formula, symmetry, system, method, energy per unit area to cleave the crystal [meV Å⁻²], directionally averaged tensile surface stress [N/m]
Sr5Bi2Te2S6, P-3m1, "(0001) surface, ending in Te over Bi", r2SCAN+rVV10, 18.3, 0.1
AuNb₄P₂S₂₀ (100) surface, C2/c, "terminated by 3 S, with S beneath", r2SCAN+rVV10, 19.0, 0.0
SiAsTe₃ (0001) surface, R-3, "terminated by 3 Te, with Si beneath", r2SCAN+rVV10, 19.4, 0.1
WS2, P-6m2, "(0001) surface, ending in S over W, S, S, W, S and S", r2SCAN+rVV10, 16.2, 0.0